Relaxed structures from a DFT study of Al(CH3CH(CH2)CH3)2F adsorbed on Al-terminated D023-ZrAl3(110)

They can include metastable forms and reference structures, such as a clean host or a free molecule. Learned potentials proposed many of the starting structures, and made any amorphous part.

A slab (Al111C8FH18Zr30), relaxed in rev-vdW-DF2 with the first 80 atoms held:
168
Lattice="16.5987 0 0 -7.5872 14.7631 0 0 0 27.5" pbc="T T F"
Al 8.299 0 6
Al 15.389 0.738 6
Al 5.881 1.476 6
Al 12.971 2.215 6
Al 3.462 2.953 6
Al 10.552 3.691 6
Al 1.044 4.429 6
Al 8.134 5.167 6
Al -1.375 5.905 6
Al 5.715 6.643 6
Al -3.794 7.382 6
Al 3.296 8.12 6
Al 10.386 8.858 6
Al 0.878 9.596 6
Al 7.968 10.334 6
Al -1.541 11.072 6
Al 5.549 11.81 6
Al -3.959 12.549 6
Al 3.131 13.287 6
Al -6.378 14.025 6
Al 3.546 0.37 7.417
Zr 10.692 1.2 7.417
Zr 1.07 1.753 7.417
Al 8.216 2.583 7.417
Al -1.292 3.323 7.417
Zr 5.854 4.153 7.417
Zr 12.831 4.705 7.417
Al 3.379 5.535 7.417
Al 10.47 6.275 7.417
Zr 1.017 7.105 7.417
Zr 7.994 7.658 7.417
Al -1.458 8.488 7.417
Al 5.633 9.228 7.417
Zr -3.82 10.058 7.417
Zr 3.157 10.611 7.417
Al 10.303 11.441 7.417
Al 0.796 12.181 7.417
Zr 7.942 13.011 7.417
Zr -1.68 13.563 7.417
Al 5.466 14.393 7.417
Al 8.299 0 8.834
Al 15.389 0.738 8.834
Al 5.881 1.476 8.834
Al 12.971 2.215 8.834
Al 3.462 2.953 8.834
Al 10.552 3.691 8.834
Al 1.044 4.429 8.834
Al 8.134 5.167 8.834
Al -1.375 5.905 8.834
Al 5.715 6.643 8.834
Al -3.794 7.382 8.834
Al 3.296 8.12 8.834
Al 10.386 8.858 8.834
Al 0.878 9.596 8.834
Al 7.968 10.334 8.834
Al -1.541 11.072 8.834
Al 5.549 11.81 8.834
Al -3.959 12.549 8.834
Al 3.131 13.287 8.834
Al -6.378 14.025 8.834
Zr 3.488 0.276 10.25
Al 10.634 1.106 10.25
Al 1.127 1.846 10.25
Zr 8.273 2.676 10.25
Zr -1.349 3.229 10.25
Al 5.797 4.059 10.25
Al 12.889 4.799 10.25
Zr 3.436 5.629 10.25
Zr 10.413 6.182 10.25
Al 0.96 7.012 10.25
Al 8.051 7.752 10.25
Zr -1.401 8.582 10.25
Zr 5.576 9.134 10.25
Al -3.877 9.964 10.25
Al 3.214 10.704 10.25
Zr 10.36 11.534 10.25
Zr 0.738 12.087 10.25
Al 7.885 12.917 10.25
Al -1.623 13.657 10.25
Zr 5.523 14.487 10.25
Al 8.305 0.002 11.562
Al 5.877 1.48 11.579
Al 3.459 2.957 11.583
Al 1.044 4.431 11.585
Al -1.371 5.904 11.584
Al -3.793 7.38 11.58
Al 10.388 8.858 11.582
Al 7.965 10.333 11.575
Al 5.551 11.813 11.557
Al 3.136 13.285 11.616
Al 15.369 0.749 11.726
Al 12.983 2.198 11.727
Al 10.538 3.695 11.721
Al 8.153 5.152 11.72
Al 5.704 6.649 11.717
Al 3.309 8.107 11.707
Al 0.863 9.609 11.716
Al -1.54 11.071 11.698
Al -3.986 12.562 11.717
Al -6.365 14.018 11.719
Zr 8.015 7.659 13.044
Zr -3.83 10.046 13.047
Zr 3.181 10.615 13.043
Zr -1.687 13.588 13.033
Zr 10.675 1.176 13.057
Zr 1.07 1.767 13.052
Zr 5.848 4.142 13.054
Zr 12.841 4.711 13.053
Zr 1.022 7.119 13.08
Zr 7.935 12.997 13.051
Al 0.741 12.104 13.342
Al 3.489 0.298 13.405
Al 8.263 2.664 13.415
Al -1.344 3.239 13.416
Al 3.427 5.607 13.4
Al 10.429 6.189 13.412
Al 5.604 9.127 13.356
Al 10.353 11.521 13.41
Al 5.479 14.43 13.434
Al -1.392 8.602 13.487
Al 8.275 0.004 14.189
Al 5.87 1.48 14.229
Al 3.457 2.956 14.235
Al 1.04 4.438 14.235
Al -1.373 5.912 14.233
Al -3.786 7.381 14.226
Al 10.392 8.854 14.231
Al 7.984 10.321 14.219
Al 5.58 11.769 14.179
Al 3.075 13.24 14.378
Al 5.715 6.652 14.545
Al 3.32 8.114 14.518
Al -1.566 11.116 14.5
Al 15.369 0.737 14.561
Al 12.972 2.187 14.562
Al 10.547 3.682 14.556
Al 8.146 5.161 14.557
Al -3.976 12.564 14.551
Al -6.374 14.023 14.556
Al 0.905 9.633 14.652
Al 3.047 11.01 16.034
H 5.89 9.624 16.325
F 1.321 10.295 16.346
H 3.362 13.928 16.335
H 0.741 13.243 16.67
C 2.9 12.999 16.754
H 9.342 0.773 16.921
H 5.884 12.025 17.06
H 3.638 8.9 17.293
C 4.041 9.931 17.387
C 5.573 9.868 17.363
C 1.556 13.406 17.406
H 3.648 12.783 17.545
C 6.199 11.213 17.739
H 7.3 11.174 17.703
C 9.141 0.126 17.791
H 5.703 7.776 17.974
H 8.172 0.427 18.22
H 7.218 8.687 18.204
C 6.119 8.755 18.263
H 3.705 10.27 18.39
H 1.197 11.473 18.395
H 9.924 0.328 18.542
C 1.246 12.544 18.634
H 5.904 11.505 18.761
H 0.279 12.833 19.073
H 5.845 8.937 19.315
H 2.021 12.688 19.405

A slab (Al111C8FH18Zr30), relaxed in rev-vdW-DF2 with the first 80 atoms held:
168
Lattice="16.5987 0 0 -7.5872 14.7631 0 0 0 27.5" pbc="T T F"
Al 8.299 0 6
Al 15.389 0.738 6
Al 5.881 1.476 6
Al 12.971 2.215 6
Al 3.462 2.953 6
Al 10.552 3.691 6
Al 1.044 4.429 6
Al 8.134 5.167 6
Al -1.375 5.905 6
Al 5.715 6.643 6
Al -3.794 7.382 6
Al 3.296 8.12 6
Al 10.386 8.858 6
Al 0.878 9.596 6
Al 7.968 10.334 6
Al -1.541 11.072 6
Al 5.549 11.81 6
Al -3.959 12.549 6
Al 3.131 13.287 6
Al -6.378 14.025 6
Al 3.546 0.37 7.417
Zr 10.692 1.2 7.417
Zr 1.07 1.753 7.417
Al 8.216 2.583 7.417
Al -1.292 3.323 7.417
Zr 5.854 4.153 7.417
Zr 12.831 4.705 7.417
Al 3.379 5.535 7.417
Al 10.47 6.275 7.417
Zr 1.017 7.105 7.417
Zr 7.994 7.658 7.417
Al -1.458 8.488 7.417
Al 5.633 9.228 7.417
Zr -3.82 10.058 7.417
Zr 3.157 10.611 7.417
Al 10.303 11.441 7.417
Al 0.796 12.181 7.417
Zr 7.942 13.011 7.417
Zr -1.68 13.563 7.417
Al 5.466 14.393 7.417
Al 8.299 0 8.834
Al 15.389 0.738 8.834
Al 5.881 1.476 8.834
Al 12.971 2.215 8.834
Al 3.462 2.953 8.834
Al 10.552 3.691 8.834
Al 1.044 4.429 8.834
Al 8.134 5.167 8.834
Al -1.375 5.905 8.834
Al 5.715 6.643 8.834
Al -3.794 7.382 8.834
Al 3.296 8.12 8.834
Al 10.386 8.858 8.834
Al 0.878 9.596 8.834
Al 7.968 10.334 8.834
Al -1.541 11.072 8.834
Al 5.549 11.81 8.834
Al -3.959 12.549 8.834
Al 3.131 13.287 8.834
Al -6.378 14.025 8.834
Zr 3.488 0.276 10.25
Al 10.634 1.106 10.25
Al 1.127 1.846 10.25
Zr 8.273 2.676 10.25
Zr -1.349 3.229 10.25
Al 5.797 4.059 10.25
Al 12.889 4.799 10.25
Zr 3.436 5.629 10.25
Zr 10.413 6.182 10.25
Al 0.96 7.012 10.25
Al 8.051 7.752 10.25
Zr -1.401 8.582 10.25
Zr 5.576 9.134 10.25
Al -3.877 9.964 10.25
Al 3.214 10.704 10.25
Zr 10.36 11.534 10.25
Zr 0.738 12.087 10.25
Al 7.885 12.917 10.25
Al -1.623 13.657 10.25
Zr 5.523 14.487 10.25
Al 8.301 -0.001 11.585
Al 5.883 1.474 11.585
Al 3.468 2.952 11.584
Al 1.046 4.43 11.578
Al -1.378 5.907 11.578
Al 12.802 7.385 11.571
Al 10.388 8.849 11.568
Al 7.975 10.33 11.582
Al 5.55 11.812 11.579
Al 3.133 13.29 11.582
Al 15.36 0.758 11.72
Al 12.982 2.208 11.719
Al 10.534 3.702 11.725
Al 8.149 5.154 11.724
Al 5.702 6.648 11.721
Al 3.323 8.103 11.72
Al 0.882 9.598 11.699
Al -1.53 11.059 11.713
Al -3.984 12.566 11.74
Al -6.391 14.035 11.669
Zr 1.071 1.78 13.038
Zr 1.02 7.084 13.043
Zr 3.184 10.62 13.041
Zr 7.918 13.002 13.038
Zr 10.682 1.192 13.054
Zr 5.849 4.133 13.056
Zr 12.838 4.723 13.052
Zr 8.001 7.667 13.054
Zr -3.819 10.057 13.099
Zr -1.67 13.548 13.054
Al 3.482 0.261 13.379
Al 8.259 2.651 13.404
Al -1.344 3.25 13.408
Al 3.427 5.603 13.406
Al 10.425 6.209 13.42
Al -1.369 8.596 13.374
Al 5.591 9.147 13.413
Al 10.371 11.583 13.403
Al 0.773 12.098 13.406
Al 5.507 14.475 13.404
Al 5.867 1.449 14.235
Al 3.464 2.942 14.233
Al 1.042 4.426 14.231
Al -1.368 5.909 14.224
Al -3.772 7.369 14.2
Al 10.346 8.887 14.198
Al 7.968 10.345 14.228
Al 5.55 11.814 14.231
Al 3.135 13.287 14.232
Al 0.702 14.752 14.233
Al 0.928 9.584 14.498
Al -6.449 14.083 14.458
Al 15.363 0.754 14.551
Al 12.974 2.215 14.553
Al 10.539 3.701 14.561
Al 8.145 5.151 14.559
Al 5.703 6.643 14.556
Al 3.317 8.104 14.552
Al -1.453 11.121 14.629
Al -3.918 12.591 14.777
Al -3.611 9.91 15.878
F -1.926 10.562 16.376
H 10.159 11.559 16.604
H -6.001 14.054 16.595
H 12.336 7.072 16.679
C -4.095 13.03 16.771
H -3.429 13.912 16.845
H -1.883 7.809 17.015
C -5.477 13.382 17.335
H -3.629 12.271 17.428
C -4.338 9.072 17.518
H 11.161 9.186 17.501
C 10.24 12.151 17.531
C 12.619 7.578 17.635
C -2.478 7.37 17.836
H 9.22 12.43 17.84
H -2.225 6.3 17.892
H 10.668 11.503 18.313
H -3.983 9.607 18.418
H 2.771 0.371 18.457
H 10.733 6.988 18.564
C -5.39 14.21 18.62
C 11.815 6.881 18.737
H 12.05 5.806 18.785
H -2.145 7.849 18.771
H -6.39 14.485 18.992
H -4.881 13.63 19.407
H 12.046 7.325 19.719

A slab (Al111C8FH18Zr30), relaxed in rev-vdW-DF2 with the first 80 atoms held:
168
Lattice="16.5987 0 0 -7.5872 14.7631 0 0 0 27.5" pbc="T T F"
Al 8.299 0 6
Al 15.389 0.738 6
Al 5.881 1.476 6
Al 12.971 2.215 6
Al 3.462 2.953 6
Al 10.552 3.691 6
Al 1.044 4.429 6
Al 8.134 5.167 6
Al -1.375 5.905 6
Al 5.715 6.643 6
Al -3.794 7.382 6
Al 3.296 8.12 6
Al 10.386 8.858 6
Al 0.878 9.596 6
Al 7.968 10.334 6
Al -1.541 11.072 6
Al 5.549 11.81 6
Al -3.959 12.549 6
Al 3.131 13.287 6
Al -6.378 14.025 6
Al 3.546 0.37 7.417
Zr 10.692 1.2 7.417
Zr 1.07 1.753 7.417
Al 8.216 2.583 7.417
Al -1.292 3.323 7.417
Zr 5.854 4.153 7.417
Zr 12.831 4.705 7.417
Al 3.379 5.535 7.417
Al 10.47 6.275 7.417
Zr 1.017 7.105 7.417
Zr 7.994 7.658 7.417
Al -1.458 8.488 7.417
Al 5.633 9.228 7.417
Zr -3.82 10.058 7.417
Zr 3.157 10.611 7.417
Al 10.303 11.441 7.417
Al 0.796 12.181 7.417
Zr 7.942 13.011 7.417
Zr -1.68 13.563 7.417
Al 5.466 14.393 7.417
Al 8.299 0 8.834
Al 15.389 0.738 8.834
Al 5.881 1.476 8.834
Al 12.971 2.215 8.834
Al 3.462 2.953 8.834
Al 10.552 3.691 8.834
Al 1.044 4.429 8.834
Al 8.134 5.167 8.834
Al -1.375 5.905 8.834
Al 5.715 6.643 8.834
Al -3.794 7.382 8.834
Al 3.296 8.12 8.834
Al 10.386 8.858 8.834
Al 0.878 9.596 8.834
Al 7.968 10.334 8.834
Al -1.541 11.072 8.834
Al 5.549 11.81 8.834
Al -3.959 12.549 8.834
Al 3.131 13.287 8.834
Al -6.378 14.025 8.834
Zr 3.488 0.276 10.25
Al 10.634 1.106 10.25
Al 1.127 1.846 10.25
Zr 8.273 2.676 10.25
Zr -1.349 3.229 10.25
Al 5.797 4.059 10.25
Al 12.889 4.799 10.25
Zr 3.436 5.629 10.25
Zr 10.413 6.182 10.25
Al 0.96 7.012 10.25
Al 8.051 7.752 10.25
Zr -1.401 8.582 10.25
Zr 5.576 9.134 10.25
Al -3.877 9.964 10.25
Al 3.214 10.704 10.25
Zr 10.36 11.534 10.25
Zr 0.738 12.087 10.25
Al 7.885 12.917 10.25
Al -1.623 13.657 10.25
Zr 5.523 14.487 10.25
Al 8.293 0 11.585
Al 5.881 1.474 11.585
Al 3.466 2.948 11.583
Al 1.046 4.425 11.577
Al -1.381 5.906 11.568
Al -3.794 7.384 11.624
Al 10.385 8.856 11.558
Al 7.971 10.335 11.583
Al 5.547 11.811 11.582
Al 3.13 13.287 11.582
Al 15.368 0.753 11.72
Al 12.984 2.209 11.721
Al 10.54 3.706 11.727
Al 8.155 5.157 11.726
Al 5.704 6.651 11.72
Al 3.324 8.107 11.718
Al 0.88 9.596 11.689
Al -1.525 11.059 11.715
Al -3.971 12.56 11.703
Al -6.369 14.022 11.709
Zr 1.076 1.767 13.048
Zr 1.023 7.079 13.028
Zr -3.844 10.059 13.041
Zr 7.92 13.008 13.044
Zr 10.68 1.191 13.053
Zr 5.855 4.139 13.052
Zr 12.849 4.727 13.065
Zr 8.004 7.671 13.056
Zr 3.163 10.62 13.052
Zr -1.686 13.545 13.081
Al -1.412 8.557 13.33
Al 10.329 11.541 13.348
Al 3.501 0.311 13.382
Al 8.266 2.661 13.412
Al -1.338 3.238 13.411
Al 3.435 5.606 13.402
Al 10.459 6.238 13.448
Al 5.584 9.148 13.415
Al 5.506 14.477 13.414
Al 0.721 12.065 13.483
Al 5.885 1.465 14.236
Al 3.467 2.95 14.235
Al 1.055 4.425 14.227
Al -1.346 5.883 14.203
Al 10.374 8.904 14.187
Al 7.962 10.345 14.233
Al 5.545 11.812 14.233
Al 3.123 13.285 14.23
Al 0.709 14.753 14.238
Al -3.719 7.388 14.389
Al 0.89 9.548 14.477
Al -3.978 12.582 14.495
Al -6.38 14.029 14.521
Al 15.378 0.742 14.555
Al 12.978 2.217 14.555
Al 10.547 3.711 14.558
Al 8.154 5.165 14.557
Al 5.71 6.644 14.554
Al 3.309 8.099 14.55
Al -1.601 11.009 14.71
Al -3.653 9.866 15.997
F -3.41 8.003 16.141
H 10.317 11.563 16.386
H -0.695 8.195 16.657
H -0.956 11.294 16.782
C -1.9 10.731 16.967
H 10.876 9.163 17.189
H 0.505 9.306 17.381
C -5.086 10.055 17.371
C 10.614 11.3 17.423
H -2.538 11.514 17.42
H -4.357 12.778 17.417
C -0.423 8.736 17.576
H 8.761 10.197 17.767
C -1.538 9.67 18.04
C -5.247 12.506 18.01
H -5.895 13.397 18.045
H -2.425 9.043 18.248
C 9.322 11.038 18.204
H 8.664 11.922 18.203
H -0.188 7.987 18.348
H -4.646 9.881 18.375
H -4.911 12.292 19.039
H -0.266 10.997 19.209
H 9.546 10.781 19.252
C -1.157 10.364 19.353
H -1.972 11.007 19.715
H -0.928 9.627 20.139

A slab (Al111C8FH18Zr30), relaxed in rev-vdW-DF2 with the first 80 atoms held:
168
Lattice="16.5987 0 0 -7.5872 14.7631 0 0 0 27.5" pbc="T T F"
Al 8.299 0 6
Al 15.389 0.738 6
Al 5.881 1.476 6
Al 12.971 2.215 6
Al 3.462 2.953 6
Al 10.552 3.691 6
Al 1.044 4.429 6
Al 8.134 5.167 6
Al -1.375 5.905 6
Al 5.715 6.643 6
Al -3.794 7.382 6
Al 3.296 8.12 6
Al 10.386 8.858 6
Al 0.878 9.596 6
Al 7.968 10.334 6
Al -1.541 11.072 6
Al 5.549 11.81 6
Al -3.959 12.549 6
Al 3.131 13.287 6
Al -6.378 14.025 6
Al 3.546 0.37 7.417
Zr 10.692 1.2 7.417
Zr 1.07 1.753 7.417
Al 8.216 2.583 7.417
Al -1.292 3.323 7.417
Zr 5.854 4.153 7.417
Zr 12.831 4.705 7.417
Al 3.379 5.535 7.417
Al 10.47 6.275 7.417
Zr 1.017 7.105 7.417
Zr 7.994 7.658 7.417
Al -1.458 8.488 7.417
Al 5.633 9.228 7.417
Zr -3.82 10.058 7.417
Zr 3.157 10.611 7.417
Al 10.303 11.441 7.417
Al 0.796 12.181 7.417
Zr 7.942 13.011 7.417
Zr -1.68 13.563 7.417
Al 5.466 14.393 7.417
Al 8.299 0 8.834
Al 15.389 0.738 8.834
Al 5.881 1.476 8.834
Al 12.971 2.215 8.834
Al 3.462 2.953 8.834
Al 10.552 3.691 8.834
Al 1.044 4.429 8.834
Al 8.134 5.167 8.834
Al -1.375 5.905 8.834
Al 5.715 6.643 8.834
Al -3.794 7.382 8.834
Al 3.296 8.12 8.834
Al 10.386 8.858 8.834
Al 0.878 9.596 8.834
Al 7.968 10.334 8.834
Al -1.541 11.072 8.834
Al 5.549 11.81 8.834
Al -3.959 12.549 8.834
Al 3.131 13.287 8.834
Al -6.378 14.025 8.834
Zr 3.488 0.276 10.25
Al 10.634 1.106 10.25
Al 1.127 1.846 10.25
Zr 8.273 2.676 10.25
Zr -1.349 3.229 10.25
Al 5.797 4.059 10.25
Al 12.889 4.799 10.25
Zr 3.436 5.629 10.25
Zr 10.413 6.182 10.25
Al 0.96 7.012 10.25
Al 8.051 7.752 10.25
Zr -1.401 8.582 10.25
Zr 5.576 9.134 10.25
Al -3.877 9.964 10.25
Al 3.214 10.704 10.25
Zr 10.36 11.534 10.25
Zr 0.738 12.087 10.25
Al 7.885 12.917 10.25
Al -1.623 13.657 10.25
Zr 5.523 14.487 10.25
Al 5.88 1.478 11.583
Al 3.46 2.954 11.584
Al 1.041 4.426 11.582
Al -1.376 5.904 11.578
Al 12.796 7.386 11.583
Al 10.385 8.866 11.566
Al 7.972 10.332 11.572
Al 5.553 11.809 11.58
Al 3.128 13.286 11.579
Al 0.706 14.762 11.582
Al 15.378 0.744 11.72
Al 12.999 2.195 11.719
Al 10.565 3.682 11.672
Al 8.16 5.152 11.738
Al 5.703 6.655 11.713
Al 3.293 8.118 11.7
Al 0.851 9.612 11.719
Al -1.528 11.067 11.721
Al -3.976 12.561 11.725
Al -6.36 14.014 11.725
Zr 10.689 1.173 13.041
Zr 12.855 4.716 13.039
Zr 0.992 7.095 13.041
Zr 3.154 10.633 13.043
Zr 1.078 1.76 13.054
Zr 5.848 4.167 13.06
Zr 7.993 7.66 13.092
Zr -3.828 10.048 13.054
Zr 7.934 12.992 13.054
Zr -1.676 13.58 13.055
Al 3.499 0.297 13.408
Al 8.278 2.691 13.393
Al -1.333 3.241 13.406
Al 3.405 5.618 13.413
Al 10.404 6.142 13.381
Al -1.416 8.568 13.413
Al 5.544 9.122 13.373
Al 10.345 11.505 13.418
Al 0.745 12.112 13.406
Al 5.517 14.464 13.411
Al 8.294 0.009 14.231
Al 5.891 1.498 14.231
Al 3.47 2.96 14.231
Al 1.041 4.428 14.233
Al -1.373 5.903 14.231
Al 12.808 7.372 14.23
Al 10.424 8.829 14.195
Al 7.944 10.339 14.204
Al 5.542 11.804 14.227
Al 3.131 13.288 14.233
Al 10.622 3.642 14.449
Al 3.248 8.134 14.5
Al 15.386 0.738 14.555
Al 12.996 2.197 14.552
Al 5.633 6.607 14.63
Al 0.858 9.611 14.552
Al -1.53 11.072 14.556
Al -3.974 12.561 14.56
Al -6.367 14.013 14.562
Al 8.09 5.13 14.763
Al 7.833 7.727 15.892
F 6.12 7.151 16.378
H 8.191 2.792 16.55
H 8.679 10.516 16.645
H 5.934 3.891 16.761
C 8.49 4.935 16.77
H 9.586 5.038 16.889
H 6.269 9.945 17.097
C 8.023 3.57 17.325
H 8.06 5.717 17.428
H 9.723 8.315 17.488
C 8.637 8.527 17.512
C 6.527 3.598 17.642
C 8.402 10.045 17.62
C 6.927 10.362 17.879
H 6.752 11.449 17.916
H 6.17 2.612 17.979
H 9.908 3.091 18.323
H 6.319 4.326 18.444
H 8.248 8.028 18.42
H 10.362 10.511 18.459
C 8.834 3.165 18.559
C 9.299 10.697 18.676
H 9.143 11.787 18.716
H 6.605 9.931 18.841
H 8.505 2.19 18.952
H 8.716 3.912 19.361
H 9.08 10.284 19.674
